First-principles data

Calculations on a substitutional F impurity at the C site next to a substitutional vanadium impurity at the Si site in 4H-carborundum (4H polytype, charge +1, spin 3/2, on the hexagonal site of C and the quasi-cubic site of Si, about C1 symmetry) with PBEsol on HSE06 geometries (remark: this charge is never the stable one; a state with opposed spins is lower; the ground state is unsure) yield a total carbon spin population of 0.28 electrons, a total fluorine spin population of 0.15 electrons, a total silicon spin population of 0.70 electrons and a total vanadium spin population of 1.87 electrons.